- InGaZnO4 (amorphous, low density, 5.53 g/cm³), Zn atom (bonded to 4 O; 3.88 Å from the defect) at interstitial H (charge +1; as a hydroxyl; nearest metals In at 2.6 Å, In at 2.7 Å, Zn at 2.8 Å, Zn at 3.0 Å and In at 3.1 Å): HSE06 on r²SCAN geometries (remark: such values missed their lab check; a learned potential made the glass) ⁶⁷Zn quadrupolar coupling constant C_Q 22.6 MHz
- α-cristobalite SiO2(101) surface with 4.9 single silanol groups per nm², N atom (in C8H24N4Ta; bonded to 2 C and Ta; accepting an H bond from O; one of 4 alike) of the adsorbed product of the step O-H* + Ta(NMe2)5 → O-Ta(NMe2)4* + HNMe2, coverage 0.61 per nm²: r²SCAN+rVV10 (remark: the product may have lower forms) shortest N-C bond distance 1.46 Å, longest N–C bond length 1.47 Å, r(N-Ta) 2.07 Å, acceptor···H separation in the H bond accepted from O–H 1.72 Å, perpendicular height above the outermost heavy atom of the adsorbate-free substrate 1.9 Å
- wurtzite AlN with O on 6.25% of the anion sites and compensating vacancies on 2.08% of the cation sites, stress-free, Al47N45O3 cell: LDA (remark: the same calculation in r2SCAN+rVV10 missed its lab check) εxx^∞ (x ⊥ c) 4.34, electronic contribution-only relative permittivity ε∞,33, 3 ∥ c 4.54
- the gas-phase reaction SiCl2(OMe2) → SiCl2 + Me2O: PBE0-D3(BJ) (remark: not checked against measurements) enthalpy of bond dissociation at 298 K 65.1 kJ/mol, entropy of reaction at 298 K and 1 bar 150 J/(mol K)